Calculated properties

MgGaAlO4 (P4122) was studied in r²SCAN, where its ΔE_f equals -2.84 eV per atom.

Within PBEsol, Rh2TiGa (P4/mmm, tetragonal) is found to have a ΔE_f of -0.80 eV per atom.

Within PBEsol, Hf3V2N6 (R-3m, rhombohedral) is found to have a ΔE_f of -1.50 eV per atom.

Within r²SCAN, BaSr2(O2)3 (P-1) is found to have a ΔE_f of -2.08 eV per atom.

HfTa2B2C2 (P-6m2) was studied in PBEsol, where its ΔE_f equals -0.83 eV per atom.

Within r²SCAN, Ta3NbC3P2 (P2/m) is found to have a ΔE_f of -0.62 eV per atom.

Within r²SCAN+rVV10, CdInPSe (R3m, rhombohedral) is found to have a ΔE_f of -0.52 eV per atom.

Ir2BeSi (P4/mmm, tetragonal) was studied in PBEsol, where its ΔE_f equals -0.63 eV per atom.

Na2Ba3Ca5B6N12 (P-1, triclinic) was studied in r²SCAN, where its ΔE_f equals -1.25 eV per atom.

Ca3YSc8O16 (Pm, monoclinic) was studied in r²SCAN, where its ΔE_f equals -3.67 eV per atom.

Within r²SCAN+rVV10, Cs2PbC14Bi6 (P-3) is found to have a ΔE_f of 0.00 eV per atom.

Ca4Rh3Cu3Ga2 (R-3m) was studied in r²SCAN, where its ΔE_f equals -0.43 eV per atom.